Calculated properties

- tetragonal ordered ZnS0.75Se0.25 (space group No. 139): HSE06 hybrid DFT formation energy from the elements -0.6 eV/atom
- monoclinic AlGaZnS2O2 (space group No. 5): DFT (PBEsol) average volume per atom 16 Å3/atom
- tetragonal ordered ZnS0.2Te0.8 (space group No. 119): DFT (PBEsol) electron effective mass m* 0.10 m0
- orthorhombic V3B4 (space group No. 71), -2% uniaxial strain along [100]: HISS DOS within ~0.2 eV of EF 0.263 states/eV per atom, strain energy 7.302 meV atom⁻¹, tension-positive uniaxial stress -14.49 GPa
- tetragonal MnTl2Cl5Br (space group No. 107): r2SCAN meta-GGA hole effective mass (harmonic mean over directions) 1.176 m0, largest on-site spin moment 3.006 μB
- TiPtNiZn (space group I-4m2): SevenNet-0 (machine-learned potential) (remark: doubtful: it relaxed to a cell whose proportions differ from the given one's by over 8%) lowest optical-branch frequency at the BZ center (negative for an imaginary mode) 74.17 1/cm
- rhombohedral ordered SrTe0.25Se0.75 (space group No. 166): DFT (PBEsol) (remark: without LO-TO splitting) top zone-centre optical mode 184 1/cm
- orthorhombic InLaSe3 (space group No. 62), on the lattice of LaLuSe3: DFT (PBEsol) (remark: without LO-TO splitting) top zone-centre optical mode 190 1/cm
- tetragonal IrRuCaAs2 (space group No. 119): HSE06 hybrid DFT formation energy from the elements -0.8 eV/atom
- hexagonal Al3PtTa2 (space group No. 194): HSE06 hybrid DFT bulk modulus B0 193 GPa
- PtO2 (space group Pa-3): DFT (PBEsol) average volume per atom 10 Å3/atom
- Sr3PdAl3Ge2 (space group P-62m): r2SCAN meta-GGA room-temperature resistivity 72 uOhm cm
- monoclinic Cd5SrO6 (space group No. 12): HSE06 hybrid DFT ρ 7.580 g/cc, mean nearest-neighbour (NN) spacing 2.312 angstrom, a-axis length 5.843 angstrom, lattice parameter b 10.15 angstrom, lattice parameter c 5.836 angstrom, ∠(a, c) of the conventional cell 109.2 °
- Cd4Zn3Se7 (space group R3m), on the lattice of Cd4Zn3S7: revPBE0+SOC calculated bandgap energy 2.5 eV
- Ta3Mo5 (space group C2): DFT (PBEsol) room-temperature resistivity 6 uOhm cm
- rhombohedral SnCd2Pb4Te7 (space group No. 160): DFT (PBEsol) formation energy from the elements -0.3 eV/atom
- orthorhombic ordered Ba0.5Sr0.5Zn2 (space group No. 44): rev-vdW-DF2 (remark: doubtful: it includes the strain energy of another functional's geometry) formation energy from the elements -0.3 eV/atom
- BeCdSe2 (space group Cm), at 1 GPa: DD-PBE0 calculated bandgap energy 2.6 eV
- orthorhombic BiAuKCs (space group No. 40): AM05 (remark: doubtful) hole effective mass (harmonic mean over directions) 1.034 m0
- trigonal CrSrF6 (space group No. 149): r2SCAN meta-GGA total magnetic moment per atom 0.2 μB/atom
- orthorhombic RbCN (space group No. 59): M06-HF calculated Eg^dir 12.99 eV
- tetragonal AlZr2Hf (space group No. 123): DFT (PBEsol) average volume per atom 20 Å3/atom
- Sn2Pt2S7Te (space group Cm): DFT-LDA calculated bandgap energy 0.4 eV
- cubic WYF6 (space group No. 225): r2SCAN meta-GGA ρ 4.302 g/cc, mean nearest-neighbour (NN) spacing 2.052 angstrom, a-axis length 8.421 angstrom, average Y-site bond length (6 nearest neighbors) 2.176 angstrom
- monoclinic ordered Cd0.25Hg0.75S0.25Se0.75 (space group No. 6): PET-MAD-S 1.6 (machine-learned potential) average volume per atom 29 Å3/atom
- orthorhombic MgSc2 (space group No. 63): DFT-LDA DOS within ~0.2 eV of EF 1.430 states/eV per atom
- monoclinic Zn2LaGe2 (space group No. 12): DFT (PBEsol) bulk modulus B0 82 GPa
- gamma-TiAl (space group P4/mmm): PBEsol+DMFT largest screened d-shell local moment in the paramagnetic phase 0.299 μB, maximum equal-time d-shell moment 1.660 μB, quasiparticle mass enhancement 1/Z 1.298
- tetragonal Zn3AuCdRh (space group No. 139): HISS average volume per atom 15 Å3/atom
- monoclinic AlIn3N3Sb (space group No. 8): r2SCAN meta-GGA lowest optical-branch frequency at the BZ center (negative for an imaginary mode) 76.66 1/cm
- orthorhombic AlSc2N3 (space group No. 47): r2SCAN meta-GGA average volume per atom 11 Å3/atom
- CdZn4O5 (space group R3m): r2SCAN meta-GGA electron effective mass m* 0.14 m0